Formula & Space group & Method & Result \\
\hline
K2NpPuBr8 & P-1 & r2SCAN+U & Np local moment 3.76 μ_B; Pu local moment 4.80 μ_B \\
SrYbAl3O7 & Cmm2 & r2SCAN & Yb local moment 0.92 μ_B \\
NaCdPuCl6 & P-31c & r2SCAN+U & Pu local moment 4.72 μ_B \\
C12H20CuN10O6 & P-1 & r2SCAN+rVV10 & Cu local moment 0.67 μ_B \\
CsCr(PO4)2 & C2/m & r2SCAN+U & Cr local moment 1.54 μ_B \\
BaSr3Ni & Pm-3m & r2SCAN & Ba local moment 0.12 μ_B; Ni local moment 0.34 μ_B \\
TlPb2NpBr8 & P2/m & r2SCAN+rVV10 & Np local moment 3.75 μ_B \\
Y6FeBr10 & P-1 & r2SCAN+rVV10 & Fe local moment -0.82 μ_B \\
Ni2Pd6Pt & C2/m & r2SCAN & Ni local moment 1.18 μ_B; Pt local moment 0.33 μ_B \\
ZrNi4Sn & F-43m & r2SCAN & Zr local moment -0.05 μ_B; Ni local moment 0.21 μ_B \\
SrCuV2O7 & Pnma & r2SCAN & Cu local moment 0.68 μ_B \\
Mo3Cr & Fm-3m & r2SCAN & Cr local moment 1.22 μ_B \\
Cs2UOCl5 & I4mm & r2SCAN+U & U local moment 0.79 μ_B; O local moment -0.06 μ_B \\
BaCaMg2Pd & P4/mmm & r2SCAN & Ba local moment 0.19 μ_B; Pd local moment 0.07 μ_B \\
Tl3Pu2TiS6 & C2/m & r2SCAN & Pu local moment 4.74 μ_B; Ti local moment 0.79 μ_B \\
Mg30NiVO32 & P4/mmm & r2SCAN+U & Ni local moment 1.69 μ_B; V local moment 2.23 μ_B \\
AuSc3N2 & P63/mmc & r2SCAN & Au local moment 0.04 μ_B \\
RbCo2SnCl8 & R-3 & r2SCAN+U+rVV10 & Co local moment 2.52 μ_B; Sn local moment -0.23 μ_B \\
Rb2NaCeF8 & I-4m2 & r2SCAN & Ce local moment -0.04 μ_B; F local moment 0.13 μ_B \\
NiRh4ZnAl2 & P4/mmm & r2SCAN & Ni local moment 1.18 μ_B; Rh local moment 0.32 μ_B \\
Na3Mn2US6 & C2/m & r2SCAN & U local moment 1.20 μ_B \\
Ni2NbGa & P63/mmc & r2SCAN & Ni local moment 0.08 μ_B \\
NbRu & P4/mmm & r2SCAN & Nb local moment 0.06 μ_B; Ru local moment 0.37 μ_B \\
La2ZnIn & Fm-3m & r2SCAN & La local moment 0.15 μ_B; Zn local moment 0.08 μ_B; In local moment -0.05 μ_B \\
U2W3Si4 & P21/c & r2SCAN & U local moment 1.92 μ_B \\
BaCuV2O7 & Pnma & r2SCAN+U & Cu local moment 0.73 μ_B \\
Y2NiIr3Ge4 & P-4m2 & r2SCAN & Ni local moment 0.40 μ_B \\
Rb3Pu2Br8 & C2/m & r2SCAN+U & Pu local moment 5.19 μ_B \\
FeNi6Pt12 & R-3 & r2SCAN & Fe local moment 3.43 μ_B; Ni local moment 1.01 μ_B \\
CaMnCoSi2 & I-4m2 & r2SCAN & Mn local moment 2.95 μ_B; Co local moment -0.55 μ_B; Si local moment -0.06 μ_B \\
Zn2Fe3CrO8 & R-3m & r2SCAN+U & Fe local moment 4.01 μ_B; Cr local moment -2.44 μ_B \\
ScPuS3 & Pnma & r2SCAN & Pu local moment 4.72 μ_B \\